Experimentally, Ge9 Pd25 (P-3) has a = 7.351, c = 10.605 Å.
Q: What does r2SCAN give for Ge9 Pd25 [P-3]?
A: The lattice constant a is 7.408 Å and the lattice constant c is 10.64 Å.

Task: estimate the r2SCAN result for Zn substituting for Au in TiAu2 [I4/mmm] (1 in 18).
Answer: lattice constant a 3.429 Å, lattice constant c 8.572 Å, mean distance from the doped site to its 10 nearest neighbours 2.805 Å and change in volume per atom -0.430 %